First-principles data

r2SCAN+rVV10 run on trigonal InGeS3 in P-31m, trigonal finished: electrons per atom (filled shells, S 3p) = 4.5, band centre from the valence band top (filled shells, S 3p) = -2.51 eV